Calculated properties

Cl_O defect in melt-quenched amorphous InGaZnO4 (quench rate: 270 K/ps), O site coordinated by one Ga (1.87 Å), two Zn (2.03, 2.05 Å) and one In (2.26 Å) in the pristine host by r2SCAN (remark: a learned potential made the glass; not checked against measurements; one site in one model; includes a lasting rearrangement of the glass) -> Fermi level, counted upwards from the conduction band minimum, at which the ion takes two electrons and parts into a neutral O vacancy and a distant ion (charge +1) 1.15 eV